Simulation summary

C2H6Cd (P21/c), at p = 2 GPa / r2SCAN+D3(BJ) / distance from H to its farthest first-shell neighbor: 1.091 angstrom / relative volume variation: -12.21 %
C20H10N4S2 (P-1) / r2SCAN+D3(BJ) / distance from H to its farthest first-shell neighbor: 1.082 angstrom
C11H7AuIN (P-1), at p = 8 GPa / r2SCAN+D3(BJ) / distance from H to its farthest first-shell neighbor: 1.079 angstrom / relative volume variation: -24.28 %
C2H6Hg (P21/c), at p = 2 GPa / HSE06+D3 / distance from H to its farthest first-shell neighbor: 1.090 angstrom / relative volume variation: -15.60 %
C6H6Cl6FeO9Ru2 (P-1), at 0.5 GPa / r2SCAN+rVV10 / distance from H to its farthest first-shell neighbor: 0.993 angstrom / relative volume variation: -3.024 %
C4H10 (P21/c), at p = 3 GPa / HSE06+D3 / distance from H to its farthest first-shell neighbor: 1.094 angstrom / relative volume variation: -18.14 %
C14H16N2O6 (P-1) / r2SCAN+D3(BJ) / distance from H to its farthest first-shell neighbor: 1.100 angstrom
C10H16O5 (P1), at p = 2 GPa / rVV10 / distance from H to its farthest first-shell neighbor: 1.104 angstrom / relative volume variation: -9.576 %
C16H8F6O6S2 (P-1), at p = 1 GPa / HSE06+D3 / distance from H to its farthest first-shell neighbor: 1.080 angstrom / relative volume variation: -6.572 %
CsHTe (P21/m), at p = 0.5 GPa / DFT (PBEsol) / distance from H to its farthest first-shell neighbor: 1.686 angstrom / relative volume variation: -10.14 %
C12H8AgN5O3 (C2), at p = 1 GPa / r2SCAN+D3(BJ) / distance from H to its farthest first-shell neighbor: 1.082 angstrom / relative volume variation: -5.660 %
C8H6I4 (P-1), at p = 3 GPa / r2SCAN+D3(BJ) / distance from H to its farthest first-shell neighbor: 1.084 angstrom / relative volume variation: -14.82 %
C11H17NO3 (P1), -1.5% uniaxial strain along [001] / rVV10 / distance from H to its farthest first-shell neighbor: 1.105 angstrom / ⟨ε⊥⟩: 0.416 %
C4H6N4O3S2 (P-1) / HSE06+D3 / distance from H to its farthest first-shell neighbor: 1.094 angstrom
LiH2I (P21/m), -0.75% (001) biaxial strain / rev-vdW-DF2 / distance from H to its farthest first-shell neighbor: 0.766 angstrom / out-of-plane strain normal to (001): 0.964 %
C4H4GaI3N2 (P-1), -1.6% (001) biaxial strain / r2SCAN+D3(BJ) / distance from H to its farthest first-shell neighbor: 1.083 angstrom / out-of-plane strain normal to (001): 1.322 %
C20H20AsF6O4S12 (P-1), at p = 2 GPa / rVV10 / distance from H to its farthest first-shell neighbor: 1.100 angstrom / relative volume variation: -8.927 %
C10H10O4S2 (P-1) / HSE06+D3 / distance from H to its farthest first-shell neighbor: 1.093 angstrom
C14H14N4O6 (P-1), at 6 GPa / r2SCAN+D3(BJ) / distance from H to its farthest first-shell neighbor: 1.089 angstrom / relative volume variation: -15.93 %
C7H8N4S (P21), -1% biaxial strain in the (001) plane / HSE06+D3 / distance from H to its farthest first-shell neighbor: 1.092 angstrom
C5H7N3O3 (P21/c) / r2SCAN+D3(BJ) / distance from H to its farthest first-shell neighbor: 1.090 angstrom
C13H12N2O2 (P-1), at p = 1 GPa / rVV10 / distance from H to its farthest first-shell neighbor: 1.100 angstrom / relative volume variation: -6.353 %
C7H3F2N (P21/m), at p = 3 GPa / HSE06+D3 / distance from H to its farthest first-shell neighbor: 1.078 angstrom / relative volume variation: -15.30 %
C8H8Br4 (P21/c), +1.5% biaxial strain in the (001) plane / HSE06+D3 / distance from H to its farthest first-shell neighbor: 1.097 angstrom / out-of-plane strain normal to (001): -0.834 %